DFT results

With MACE-MPA-0 (machine-learned potential), we obtain for a neutral Nb vacancy in WC-type NbN (P-6m2) (36-atom cell, Nb-rich) an E_f of 2.5 eV.

Calculations on a neutral Si vacancy in Zr3SiO8 (P-43m) (48-atom cell, from the pure elements) with r2SCAN yield an E_f of 14.6 eV.

Calculations on a neutral missing Hf atom in tetragonal HfCoNiSi2 (I-4m2, no. 119) (25 atoms per supercell, pure elements as reference) with MACE-MPA-0 (machine-learned potential) yield an E_f of 3.4 eV.

Calculations on a neutral missing Te atom in cubic GeTe (Fm-3m, no. 225) (supercell of 32 atoms, under germanium-rich conditions) with MACE-MPA-0 (machine-learned potential) yield an E_f of 1.7 eV.

Calculations on a neutral N-on-C antisite defect (site 1 of 2) in rhombohedral Ti4C3N (R-3m, no. 166) (32 atoms per supercell, pure elements as reference) with BLYP (remark: doubtful: it includes the strain energy of another functional's geometry) yield an E_f of -2.0 eV.

Calculations on a neutral Tl-on-Ni antisite defect in tetragonal Ni2TlS2 (I4/mmm, no. 139) (25 atoms per supercell, pure elements as reference) with r2SCAN yield an E_f of 2.3 eV.

Calculations on neutral interstitial Co in rhombohedral CoNiSi4 (R-3m, no. 166) (24 atoms per supercell, pure elements as reference) with LDA (remark: doubtful: it includes the strain energy of another functional's geometry) yield an E_f of 0.0 eV.

Calculations on a neutral Pt-on-Pd antisite in PtPdSi2 (P21/m) (32-atom cell, from the pure elements) with PBE yield an E_f of -0.2 eV.